intermetallic Li₂MgBi (P4/mmm) by r2SCAN (remark: without LO-TO splitting) => highest-frequency Γ mode without LO–TO splitting 324 cm^-1
zirconium titanium silicide (ZrTi₃Si₄) (Pmm2), at 5 GPa by PBE => average volume per atom 14.9 Å³/atom
InGaNAs (R3m), at 8 GPa by PBE => density of states N(E) averaged over approximately EF ± 0.2 eV 0.093 states/eV per atom
ruthenium nitride (Ru₂N) (R3̄m) by PBE => average volume per atom 11.2 Å³/atom
nickel chromium selenide (NiCr₂Se₄) (Fd3̄m), +1.5% uniaxial strain along [001] by PBE (remark: doubtful) => crystal density 5.795 g/cm³, avg. NN distance rNN 2.387 Å, shortest Ni–neighbor distance in the first coordination shell 2.335 Å, distance from Ni to its farthest first-shell neighbor 2.335 Å, mean transverse strain ε_trans -0.552 %
cubic BaZrO3 (Pm-3m), +4.5% biaxial strain in the (001) plane, other dimensions held by MACE-MPA-0 (machine-learned potential) => lowest q = 0 optical phonon frequency ν_opt (minus sign if imaginary) -117.9 cm^-1
Nb2S5 (I4/mmm) by PBEsol => ΔHf -0.60 eV/atom
aluminum gallium nitride (AlGaN₂) (P3m1), -1.5% uniaxial strain along [1-100] by optB86b-vdW => average volume per atom 11.0 Å³/atom
SnGeSi2O8 (P2/m) by SevenNet-0 (machine-learned potential) => lowest q = 0 optical phonon frequency ν_opt (minus sign if imaginary) 143.3 cm^-1
tantalum manganese boride (TaMnB₄) (Pmmm) by r2SCAN => density of states N(E) averaged over approximately EF ± 0.4 eV 0.298 states/eV per atom, largest on-site spin moment 3.154 μB
Mn₂SeTe (R3̄m), +2.4% shear strain between [11-20] and [1-100] by PBEsol => net magnetic moment μ 0.00 μB/atom
indium gallium scandium nitride (In₂GaScN₄) (I4̄) by PBEsol => average volume per atom 14.1 Å³/atom